[GGA-PBE] CoCuAl₂ (P4/mmm, No. 123): ΔH_f = -0.41 eV per atom
[LDA] HfTi₂N₃ (Immm, No. 71) (remark: doubtful: it includes the strain energy of another functional's geometry): ΔH_f = -2.14 eV per atom
[MACE-MPA-0 (machine-learned potential)] YbBiSb (Amm2, No. 38): ΔH_f = -0.60 eV per atom
[r²SCAN] Y₃ScHfZrO₁₀ (Cm, No. 8): ΔH_f = -3.87 eV per atom
[MACE-MPA-0 (machine-learned potential)] CdZnO2 (Pm): ΔH_f = -1.25 eV per atom
[GGA-PBE] Pt₅SSe₅Te₄ (Cm, No. 8) (remark: doubtful: it includes the strain energy of another functional's geometry): ΔH_f = -0.31 eV per atom
[LDA] TiCoSi (Pnma, No. 62): ΔH_f = -0.86 eV per atom
[r²SCAN] CuPt-ordered InGaP₂ (R3m, No. 160): ΔH_f = -0.40 eV per atom